Computed values

When tetragonal NbPbAs [P4/nmm, tetragonal] is calculated with r2SCAN meta-GGA, the enthalpy of formation is 0.16 eV per atom.
We ran DFT (PBEsol) on trigonal Fe3Al2Si [P-3m1, trigonal] and found that its enthalpy of formation is -0.50 eV per atom.
We ran DFT (PBEsol) on monoclinic Ga5Al3P5As3 [Pm, monoclinic] and found that its enthalpy of formation is -0.24 eV per atom.
We ran DFT (PBEsol) on Nb8CuNi3In12 [R-3m] and found that its enthalpy of formation is 0.09 eV per atom.
When monoclinic GaGeTe3 [P21/m, monoclinic] is calculated with r2SCAN meta-GGA (remark: doubtful: it includes the strain energy of another functional's geometry), the enthalpy of formation is -0.13 eV per atom.
We ran r²SCAN+rVV10 on orthorhombic Ba2LaAcO4Cl2 [Amm2, orthorhombic] and found that its enthalpy of formation is -3.30 eV per atom.
When orthorhombic LaZnAg3Si2 [Amm2, orthorhombic] is calculated with N12 (remark: doubtful: it includes the strain energy of another functional's geometry), the enthalpy of formation is -0.41 eV per atom.
We ran DFT-LDA on monoclinic Ag2HgSnS2Se2 [C2, monoclinic] (remark: doubtful: it includes the strain energy of another functional's geometry) and found that its enthalpy of formation is -0.22 eV per atom.